{"compound": "ZrGeO4(010) slab", "space_group": "Cmmm", "system": "t_film = 10.0 Å", "method": "HSE06@PBE", "electron affinity [eV]": 5.65}
{"compound": "InGaZnO4(11-20) slab", "space_group": "R3m", "system": "t_film = 5.0 Å", "method": "DFT-PBEsol", "electron affinity [eV]": 4.74}
{"compound": "TaSeSI2", "system": "free-standing 2D crystal", "method": "DFT-PBE", "electron affinity [eV]": 3.72}
{"compound": "BiSi2NbO8(100) slab", "space_group": "I-4m2", "system": "t_film = 10.2 Å", "method": "DFT-PBEsol", "electron affinity [eV]": 4.74}
{"compound": "ε-GaTe", "space_group": "P-6m2", "system": "free-standing 2D crystal, 1-layer", "method": "DFT (LDA)", "electron affinity [eV]": 3.85}
{"compound": "rhombohedral WS2", "system": "free-standing 2D crystal, 1-layer", "method": "HSE06@PBE", "electron affinity [eV]": 3.41}
{"compound": "ordered Cd0.5Zn0.5S0.5Se0.5(11-20) slab", "space_group": "P3m1", "system": "t_film = 6.1 Å", "method": "HSE06@PBE", "electron affinity [eV]": 3.71}
{"compound": "low cristobalite (SiO2)", "system": "(001) facet, t_film = 5.3 Å", "method": "DFT-PBE", "electron affinity [eV]": 4.66, "observed": "SiO2 (amorphous): electron affinity = 0.9 eV (300 K, approximate)"}
{"compound": "ordered Al0.5Ga0.5P(11-20) slab", "space_group": "P3m1", "system": "t_film = 5.8 Å", "method": "DFT-PBE", "electron affinity [eV]": 4.56}
{"compound": "SnSSe", "space_group": "P6_3mc", "system": "free-standing 2D crystal, 1-layer", "method": "MS2", "remark": "doubtful", "electron affinity [eV]": 5.27}
{"compound": "In5N4As(100) slab", "space_group": "Imm2", "system": "t_film = 7.3 Å", "method": "DFT-PBE", "electron affinity [eV]": 4.51}
{"compound": "cubic diamond (C)", "system": "(111) facet, H-passivated thin film, t = 10.3 Å", "method": "hybrid DFT (HSE06)", "electron affinity [eV]": 0.83}
{"compound": "AgCoO2(11-20) slab", "space_group": "R-3m", "system": "t_film = 4.3 Å", "method": "DFT (r2SCAN)", "electron affinity [eV]": 4.74}
{"compound": "Sc2InN3(010) slab", "space_group": "Immm", "system": "t_film = 4.6 Å", "method": "DFT-PBE", "electron affinity [eV]": 2.65}
{"compound": "CdHgZn3S5", "space_group": "R3m", "system": "(11-20) surface, 7.8 Å film", "method": "DFT (r2SCAN)", "electron affinity [eV]": 4.13}
{"compound": "Ge2BiSbTe5(010) slab", "space_group": "Cm", "system": "t_film = 12.1 Å", "method": "DFT-PBE", "electron affinity [eV]": 4.07}